DFT results

With r2SCAN, we obtain for Ac2Hf3K2O10 (I4/mmm) a mean Bader basin volume (K) of 20.4 Å³, a mean Bader basin volume (Ac) of 20.9 Å³, a mean Bader basin volume (Hf) of 10.0 Å³ and a mean Bader basin volume (O) of 14.8 Å³.
Calculations on As2KSe4 (P-1) with r2SCAN+rVV10 yield a mean Bader basin volume (K) of 21.6 Å³, a mean Bader basin volume (As) of 21.1 Å³ and a mean Bader basin volume (Se) of 30.8 Å³.
With r2SCAN, we obtain for Ta2NiRh2 (Cmc21) a mean Bader basin volume (Ta) of 13.2 Å³, a mean Bader basin volume (Ni) of 12.8 Å³ and a mean Bader basin volume (Rh) of 17.9 Å³.
With r2SCAN, we obtain for GeY2Zn3 (Pmm2) a mean Bader basin volume (Y) of 16.6 Å³, a mean Bader basin volume (Zn) of 21.0 Å³ and a mean Bader basin volume (Ge) of 25.5 Å³.
With r2SCAN+rVV10, we obtain for Ag2S4TaTl (Ama2) a mean Bader basin volume (Tl) of 35.0 Å³, a mean Bader basin volume (Ag) of 21.8 Å³, a mean Bader basin volume (Ta) of 13.6 Å³ and a mean Bader basin volume (S) of 30.1 Å³.
Calculations on CrGa12La4 (Im-3m) with r2SCAN yield a mean Bader basin volume (La) of 22.1 Å³, a mean Bader basin volume (Cr) of 17.0 Å³ and a mean Bader basin volume (Ga) of 21.1 Å³.
With r2SCAN+rVV10, we obtain for AgCl5RbY (C2/c) a mean Bader basin volume (Rb) of 28.6 Å³, a mean Bader basin volume (Ag) of 24.4 Å³, a mean Bader basin volume (Y) of 13.9 Å³ and a mean Bader basin volume (Cl) of 33.8 Å³.
With r2SCAN+rVV10, we obtain for CdHg4Se5 (P3m1) a mean Bader basin volume (Hg) of 27.2 Å³, a mean Bader basin volume (Cd) of 22.4 Å³ and a mean Bader basin volume (Se) of 31.6 Å³.
With r2SCAN+rVV10, we obtain for FrLaS2 (R-3m) a mean Bader basin volume (Fr) of 41.4 Å³, a mean Bader basin volume (La) of 21.7 Å³ and a mean Bader basin volume (S) of 34.7 Å³.
With r2SCAN, we obtain for Sc4AuGeC (Cmcm) a mean Bader basin volume (Sc) of 11.6 Å³, a mean Bader basin volume (Au) of 36.8 Å³, a mean Bader basin volume (Ge) of 35.2 Å³ and a mean Bader basin volume (C) of 16.0 Å³.
With r2SCAN+U, we obtain for GeNiO6Te (P-31c) a mean Bader basin volume (Ni) of 9.4 Å³, a mean Bader basin volume (Ge) of 6.0 Å³, a mean Bader basin volume (Te) of 8.4 Å³ and a mean Bader basin volume (O) of 11.9 Å³.
Calculations on GaOTi3 (Cmcm) with r2SCAN yield a mean Bader basin volume (Ti) of 11.7 Å³, a mean Bader basin volume (Ga) of 22.0 Å³ and a mean Bader basin volume (O) of 10.0 Å³.